DFT results

Fm-3m PbTe(100) with a F-43m GaN(100) overlayer
functional: r2SCAN+rVV10
ideal work of separation: 1.93 J m-2
minimum interfacial distance: 2.39 Å
potential step due to the interface dipole: -1.04 eV

C2/c BiVO4(010) with a P-31m SrSb2O6(10-12) overlayer
functional: r2SCAN+rVV10 with HSE06 band edges
barrier height for holes going from SrSb2O6 to BiVO4: -0.832 eV
barrier height for electrons going from BiVO4 to SrSb2O6: 0.884 eV

P42/mnm MgSb2O6(100) with a R-3m TlBiTe2(10-14) overlayer
functional: r2SCAN+rVV10 with HSE06 band edges
barrier height for holes going from TlBiTe2 to MgSb2O6: 3.32 eV
barrier height for electrons going from MgSb2O6 to TlBiTe2: 0.246 eV

barium ditelluride (BaTe2) (#140)
functional: r2SCAN
computed band gap: 0.77 eV